Simulation summary

We ran r²SCAN on an O atom (bonded to 4 In; 3.49 Å from the defect) at interstitial H (charge -1; as H on metal; nearest metals In at 1.9 Å, In at 2.8 Å, In at 2.8 Å, In at 3.1 Å and In at 3.5 Å) in amorphous In2O3 (remark: such values missed their lab check; a learned potential made the glass; usually not the lowest form at this charge) and found that its quadrupole coupling C_Q of ¹⁷O is 2.35 MHz and its field-gradient asymmetry η is 0.67.